{"compound": "NiCu5Al4", "space_group": "P3m1", "method": "HSE06 hybrid DFT", "near-Fermi-level density of states (DOS, window half-width ≈ 0.2 eV) [states/eV per atom]": 0.246, "degree of spin polarisation around EF [%]": -1.94, "max. atomic spin moment ms [Bohr magnetons]": 1.214}
{"compound": "TiNi3", "space_group": "Pmmn, No. 59", "method": "r2SCAN+rVV10", "power reflection coefficient at 589 nm [%]": 58.16, "refractive index at a wavelength of 589 nm": 4.306, "Im(ñ) at 589 nm": 3.607, "refractive index at a wavelength of 193 nm": 0.817, "Im(ñ) at 193 nm": 1.994}